According to ωB97X-D3(BJ), the gas-phase oxidative addition Ir(acac)(cod) + CH4 → IrH(acac)(CH3)(cod) (acac: acetylacetonate, cod: 1,5-cyclooctadiene) has a Hirshfeld charge of Ir in the first reactant of 0.20 e, a d(C–H) of the reacting bond in the second reactant of 1.10 angstrom, a Mayer bond order of the reacting C-H bond in the second reactant of 1.00 and a q(C) (Hirshfeld, second reactant) of -0.17 e.
According to ωB97X-D3(BJ), the homogeneous gas reaction in which IrCl3 oxidatively adds CH3CH2I to afford Ir(C2H5)Cl3I has a Hirshfeld charge of Ir in the first reactant of 0.28 e, a d(C–I) of the reacting bond in the second reactant of 2.13 angstrom, a Mayer bond order of the reacting C-I bond in the second reactant of 1.03 and a Hirshfeld atomic charge of C at the reaction center in reactant 2 of -0.08 e.